Simulation summary

Compound & System & Functional & Remark & ¹⁷O quadrupolar coupling constant C_Q [MHz] \\
\hline
low-density a-InGaZnO$_4$ model with ρ = 5.24 g·cm⁻³ & O atom (bonded to 1 In, 2 Ga and 1 Zn; 3.50 Å from the defect) at an O vacancy holding one H (charge +1; as H on metal; the missing O was bonded to 2 In and 1 Zn; nearest metals In at 2.0 Å, In at 2.1 Å, Zn at 2.2 Å, Zn at 3.1 Å and Ga at 3.2 Å) & HSE06 on r2SCAN geometries & such values missed their lab check; a learned potential made the glass & 4.86 \\